* a single Mo adatom on Cu(110): r2SCAN+rVV10 (remark: this method missed its lab check on barriers; the adatom is metastable, as it's lower once it enters or rearranges the surface; functionals disagree on its spin) lowest hopping diffusion barrier 0.151 eV, Ed (hopping, second easiest direction) 1.277 eV, energy barrier for the exchange mechanism with a surface atom 0.234 eV
* single Si adatom on Si(111), with one H on each top Si atom: r2SCAN+rVV10 (remark: this method missed its lab check on barriers; it has partly or wholly broken a bond of the surface) lowest hopping diffusion barrier 1.226 eV
* a single W adatom on bare AlN(10-10): r2SCAN+rVV10 (remark: this method missed its lab check on barriers; assumes that the spin changes freely along the path) lowest hopping diffusion barrier 0.383 eV
* a single S adatom on Mo(110): DFT-PBEsol (remark: the same calculation in r2SCAN+rVV10 missed its lab check on barriers) lowest hopping diffusion barrier 0.688 eV
* Ru monomer on a monolayer of Pd strained pseudomorphically to W(110): RPBE (remark: not checked against measurements; the added element's arrangement is assumed) lowest hopping diffusion barrier 0.364 eV
* single adatom of Mo on Ru(0001) with one quarter of its top-layer sites taken by Cr: r2SCAN+rVV10 (remark: not checked against measurements; the added element's arrangement is assumed) lowest hopping diffusion barrier 1.066 eV
* single adatom of Ru on Ta(110) with one quarter of its top-layer sites taken by Au: DFT-PBEsol (remark: not checked against measurements; the added element's arrangement is assumed) lowest hopping diffusion barrier 1.278 eV, energy barrier for the exchange mechanism with a surface atom 0.837 eV
* individual ruthenium atom adsorbed on the (111) surface of iridium under an equibiaxial compressive strain of 1.5%: DFT-PBEsol (remark: not checked against measurements) lowest hopping diffusion barrier 0.269 eV
* single Ir adatom on fcc Co(111): RPBE (remark: the same calculation in r2SCAN+rVV10 missed its lab check on barriers) lowest hopping diffusion barrier 0.154 eV
* single Ag atom adsorbed on clean TiN(100): rev-vdW-DF2 (remark: the same calculation in r2SCAN+rVV10 missed its lab check on barriers; the program warned about an electronic state) lowest hopping diffusion barrier 0.029 eV
* a single Rh adatom on Rh(111) with Ag in a quarter of its top layer: DFT-PBEsol (remark: not checked against measurements; functionals disagree on its spin; the added element's arrangement is assumed) lowest hopping diffusion barrier 0.975 eV, energy barrier for the exchange mechanism with a surface atom 1.516 eV
* single Ru adatom on bare wurtzite ZnO(10-10): r2SCAN+rVV10 (remark: this method missed its lab check on barriers; the adatom is metastable, as it's lower once it enters or rearranges the surface; it may sink or react before it hops; a lower route may have been missed; functionals disagree on its spin) lowest hopping diffusion barrier 0.284 eV
* single Co atom adsorbed on graphene: rev-vdW-DF2 (remark: the same calculation in r2SCAN+rVV10 missed its lab check on barriers; functionals disagree on its spin) lowest hopping diffusion barrier 0.402 eV